Computed values

With HSE06, we obtain for Ni at the Si position in 3C-SiC (3C, q = 0, S = 1, approx. Cs point group) a net unpaired spin on all carbon atoms combined of 0.55 electrons, a net unpaired spin on all nickel atoms combined of 1.33 electrons and a net unpaired spin on all silicon atoms combined of 0.12 electrons.
With PBEsol on HSE06 geometries, we obtain for Hg on C's site in C in Fd-3m (charge 0, spin 1, about C2v symmetry) a net unpaired spin on all carbon atoms combined of 1.71 electrons and a net unpaired spin on all mercury atoms combined of 0.29 electrons.